Simulation summary

| crystal | symmetry | functional | remark | frequency of the lowest Γ-point optical mode (negative values denote imaginary frequencies) [1/cm] |
|---|---|---|---|---|
| ScPS | P4/nmm | HSE | doubtful | -400.7 |